DFT results

Formula & System & Theory & Remark & Energy of the transition state less that on the clean surface, both relative to the gas [eV] \\
\hline
the reaction (CH3)2NNH2* → N(CH3)2* + NH2* on Mo(110) precovered with 2.3 (Cp) per nm² & 1.75 nm² cell & r2SCAN+rVV10//rev-vdW-DF2 & the same calculation in rev-vdW-DF2 missed its lab check on clean surfaces' barriers; the clean surface's cell may differ in width & 0.57 \\
reaction Ir(CH$_2$CHCH$_2$)(CO)$_3$* + O* → Ir(CH$_2$CHCH)(CO)$_3$* + OH* on Ir(211) precovered with 7.7 O per nm² & 1.82 nm² cell & r2SCAN+rVV10//rev-vdW-DF2 & the same calculation in rev-vdW-DF2 missed its lab check on clean surfaces' barriers; only an estimate, as no saddle converged; the clean surface's cell may differ in width & 2.06 \\